Calculated properties

With rev-vdW-DF2//r2SCAN+rVV10, we obtain for initially bare rutile TiO2(110), after replacing 0.9 O per nm² by 2 F each (1.15 nm² cell) (remark: a rebuilt layer, which a real surface needn't reach; sensitive to the slab's thickness) a shift of the vacuum level from the unmodified surface (against the potential deep in the slab) of 0.29 eV.